First-principles data

Within revPBE, CoNi₂Si₆ in P3̄m1 is found to have an average DOS within approximately ±0.4 eV of the Fermi level of 0.205 states/eV per atom.
Within LDA, ThNi₂P₂ in P4/nmm is found to have an average DOS within approximately ±0.4 eV of the Fermi level of 0.427 states/eV per atom.
WMoCuAl₅ in P4/mmm was studied in PBE, where its average DOS within approximately ±0.4 eV of the Fermi level equals 0.183 states/eV per atom.
Within LDA, a neutral F interstitial in Hf2SSeTe2 in P3m1 (24-atom cell) is found to have an average DOS within approximately ±0.4 eV of the Fermi level of 0.195 states/eV per atom.
A neutral native tantalum interstitial (Taᵢ) in half-Heusler TaCoSb (supercell size: 24 atoms) was studied in r2SCAN (remark: doubtful), where its average DOS within approximately ±0.4 eV of the Fermi level equals 0.516 states/eV per atom.
Within r2SCAN, palladium incorporated on the lithium sublattice (Pd_{Li}) in L12 Au₃Li (doped with 12.5% palladium) (remark: doubtful) is found to have an average DOS within approximately ±0.4 eV of the Fermi level of 0.271 states/eV per atom.
The neutral gallium vacancy (V_{Ga}) (site 4 of 4) in NaLiGa₈ in C2/m (supercell size: 30 atoms) was studied in PBEsol, where its average DOS within approximately ±0.4 eV of the Fermi level equals 0.288 states/eV per atom.
TiNiSi₂ in P4/mmm was studied in PBE, where its average DOS within approximately ±0.4 eV of the Fermi level equals 0.527 states/eV per atom.
BaSrFe₄P₃Br₃ in Amm2 was studied in r2SCAN, where its average DOS within approximately ±0.4 eV of the Fermi level equals 0.402 states/eV per atom, its degree of spin polarisation around E_F equals -31.06 % and its largest local magnetic moment (spin contribution) equals 2.856 μB.
Zinc incorporated on the gold sublattice (Zn_{Au}) in A15 Ta₃Au (doped with 25% zinc) was studied in PBEsol, where its average DOS within approximately ±0.4 eV of the Fermi level equals 0.847 states/eV per atom.
Within rVV10, the neutral beryllium vacancy (V_{Be}) (site 1 of 2) in Be₂Mn in P6₃/mmc (supercell size: 36 atoms) is found to have an average DOS within approximately ±0.4 eV of the Fermi level of 0.646 states/eV per atom.
Within PBE, neutral hydrogen in an interstitial position (Hᵢ) in Ba₃Sr in P6₃/mmc (supercell size: 24 atoms) is found to have an average DOS within approximately ±0.4 eV of the Fermi level of 1.215 states/eV per atom.
Within r2SCAN+D3(BJ), HfPt₂SeS₄Te in Cm (remark: doubtful) is found to have an average DOS within approximately ±0.4 eV of the Fermi level of 0.159 states/eV per atom.
MgPd₆Au in P4/mmm was studied in PBEsol, where its average DOS within approximately ±0.4 eV of the Fermi level equals 0.884 states/eV per atom.
Antimony incorporated on the sulfur sublattice (Sb_{S}) (next to 3 Nb) in NbWS₄ in P6̄m2 (doped with 6.25% antimony) was studied in GFN1-xTB (tight binding), where its average DOS within approximately ±0.4 eV of the Fermi level equals 0.586 states/eV per atom.
SrPd₃O₄ in Pm3̄n was studied in r2SCAN, where its average DOS within approximately ±0.4 eV of the Fermi level equals 0.188 states/eV per atom.